Crystal	Symmetry	System	Method	Remark	Result
(101) Ti₂O(PO₄)₂ surface	P-1	terminated by O over O, P, 2 O, OP and 2 O	r2SCAN	-	offset of occupied surface levels above the VB edge 1.48 eV; direction-averaged surface stress (tensile positive) 0.2 N/m
(010) Ca(H₂SO₄)₂(HSO₄)₂ surface	P-1	terminated by 2 H (out of H₂O₂) over 2 O (out of H₂O₂) and O	r2SCAN+rVV10	-	offset of occupied surface levels above the VB edge 0.36 eV; direction-averaged surface stress (tensile positive) 0.5 N/m
BiInS₃ (bismuth indium sulfide)	Pnma	(103)-oriented surface, terminated by BiS over S, 3 S, InS and BiIn	r2SCAN+rVV10	-	offset of occupied surface levels above the VB edge 0.18 eV; depth of empty surface states below the conduction band minimum 0.80 eV; direction-averaged surface stress (tensile positive) 0.2 N/m
(011) CsTmSiS₄ surface	P2₁2₁2₁	terminated by S (out of 3 S) over half a plane of Tm, S, Si, 2 S (out of 3 S) and Cs	r2SCAN+rVV10	4f levels left out	offset of occupied surface levels above the VB edge 0.28 eV; direction-averaged surface stress (tensile positive) 0.1 N/m
(101) tetragonal yttrium oxyfluoride surface	-	terminated by OF over Y	r2SCAN	-	offset of occupied surface levels above the VB edge 0.15 eV; depth of empty surface states below the conduction band minimum 0.34 eV; direction-averaged surface stress (tensile positive) 2.6 N/m
(100) ABW-type LiZnPO₄·H₂O surface	-	terminated by H (out of H2O) over OH (out of H2O), O, Zn and PO	r2SCAN	-	offset of occupied surface levels above the VB edge 0.52 eV; direction-averaged surface stress (tensile positive) -0.2 N/m
BaPbSi2O6	Cmcm	(110) surface, ending in Pb over 2 O	r2SCAN	-	offset of occupied surface levels above the VB edge 0.60 eV; depth of empty surface states below the conduction band minimum 0.72 eV; direction-averaged surface stress (tensile positive) -0.6 N/m
La₄Cu₃MoO₁₂ (lanthanum copper molybdenum oxide)	P2₁/m	(001)-oriented surface, terminated by O over La₂MoO₅	r2SCAN	-	offset of occupied surface levels above the VB edge 0.55 eV; direction-averaged surface stress (tensile positive) 0.4 N/m
NiCrO4	Cmcm	(011) surface, ending in 4 O over Cr	r2SCAN+U	-	offset of occupied surface levels above the VB edge 0.46 eV; direction-averaged surface stress (tensile positive) 0.3 N/m
(111) Na₃In(PO₄)₂ surface	C2/m	terminated by half a plane of Na over O	r2SCAN	-	offset of occupied surface levels above the VB edge 0.31 eV; depth of empty surface states below the conduction band minimum 0.15 eV; direction-averaged surface stress (tensile positive) 0.7 N/m
In₂AlN₃ (indium aluminum nitride)	Cmc2₁	(310)-oriented surface, terminated by N over In	r2SCAN	-	offset of occupied surface levels above the VB edge 0.27 eV; direction-averaged surface stress (tensile positive) -1.3 N/m
Gd2GeO5	P21/c	(001) surface, ending in O (out of GdO) over Gd, Ge, half a plane of O, O, O, Gd (out of GdO), GdO, O, O, Gd, Ge, 4 O, Ge, Gd, O, O, GdO and GdO	r2SCAN	-	offset of occupied surface levels above the VB edge 0.83 eV; direction-averaged surface stress (tensile positive) 1.6 N/m
BiMg₂O₂(PO₄)	Cmcm	(110)-oriented surface, terminated by MgO over 2 O	r2SCAN	-	offset of occupied surface levels above the VB edge 0.90 eV; depth of empty surface states below the conduction band minimum 0.42 eV; direction-averaged surface stress (tensile positive) 0.1 N/m
Ba₃GdInS₆ (barium gadolinium indium sulfide)	R-3c	(05-54)-oriented surface, terminated by S over S and S	r2SCAN+rVV10	-	offset of occupied surface levels above the VB edge 0.66 eV; depth of empty surface states below the conduction band minimum 0.16 eV; direction-averaged surface stress (tensile positive) 0.6 N/m
(111) strontium thiocyanate surface	C2/c	terminated by S over C	r2SCAN	-	offset of occupied surface levels above the VB edge 0.16 eV; direction-averaged surface stress (tensile positive) 0.3 N/m
molysite (ferric chloride)	R-3	(10-17)-oriented surface, terminated by Cl over Cl and Fe	r2SCAN+U+rVV10	-	offset of occupied surface levels above the VB edge 0.16 eV; direction-averaged surface stress (tensile positive) -0.1 N/m
NbVF₆ (niobium vanadium fluoride)	P-1	(101)-oriented surface, terminated by half a plane of F over F	r2SCAN+U	-	offset of occupied surface levels above the VB edge 0.19 eV; direction-averaged surface stress (tensile positive) 0.1 N/m
KSmS₂ (potassium samarium sulfide)	R-3m	(10-14)-oriented surface, terminated by S over KSm	r2SCAN+rVV10	4f levels left out	offset of occupied surface levels above the VB edge 0.13 eV; direction-averaged surface stress (tensile positive) 0.5 N/m
Na2PdO3	C2/m	(10-1) surface, ending in O over Na2PdO	r2SCAN	-	offset of occupied surface levels above the VB edge 0.35 eV; depth of empty surface states below the conduction band minimum 0.57 eV; direction-averaged surface stress (tensile positive) 0.8 N/m
(310) Ca₃PI₃ surface	I4₁32	terminated by half a plane of Ca₂P₂I₂ over Ca	r2SCAN+rVV10	-	offset of occupied surface levels above the VB edge 0.70 eV; direction-averaged surface stress (tensile positive) 0.2 N/m
Ba2Pd(AsO4)2	C2/m	(20-1) surface, ending in Ba over O	r2SCAN	-	offset of occupied surface levels above the VB edge 0.19 eV; direction-averaged surface stress (tensile positive) -0.4 N/m
(100) BaCa₂(CO₃)₂F₂ surface	Cmcm	terminated by half a plane of BaF₂ over CaO	r2SCAN	-	offset of occupied surface levels above the VB edge 0.18 eV; direction-averaged surface stress (tensile positive) 0.0 N/m
(100) orthorhombic lead chloride surface	-	terminated by Cl over Pb and Cl	r2SCAN+rVV10	-	offset of occupied surface levels above the VB edge 0.16 eV; depth of empty surface states below the conduction band minimum 0.40 eV; direction-averaged surface stress (tensile positive) 0.8 N/m
(001) HZO surface	I4₁/a	terminated by 2 O over HfZr	r2SCAN	-	offset of occupied surface levels above the VB edge 0.69 eV; direction-averaged surface stress (tensile positive) 2.5 N/m
Sm₃MnAlS₇ (samarium manganese aluminum sulfide)	P6₃	(11-20)-oriented surface, terminated by Sm over SmS₂	r2SCAN	4f levels left out	offset of occupied surface levels above the VB edge 0.12 eV; direction-averaged surface stress (tensile positive) 0.2 N/m
(010) BaZrSi₂O₇ surface	P2₁/c	terminated by Zr over Ba	r2SCAN	-	offset of occupied surface levels above the VB edge 0.54 eV; depth of empty surface states below the conduction band minimum 1.83 eV; direction-averaged surface stress (tensile positive) 0.5 N/m
Ca2Mg5Si8O22F2	C2/m	(010) surface, ending in half a plane of O over Ca	r2SCAN	-	offset of occupied surface levels above the VB edge 0.85 eV; depth of empty surface states below the conduction band minimum 0.48 eV; direction-averaged surface stress (tensile positive) 1.2 N/m
SrFe2OS2	Pmmn	(011) surface, ending in FeS2 over Sr	r2SCAN	-	offset of occupied surface levels above the VB edge 0.16 eV; direction-averaged surface stress (tensile positive) 0.5 N/m
Zn4P6N12Te	I-43m	(100) surface, ending in half a plane of P over 2 Zn	r2SCAN	-	offset of occupied surface levels above the VB edge 0.98 eV; depth of empty surface states below the conduction band minimum 2.52 eV; direction-averaged surface stress (tensile positive) 2.7 N/m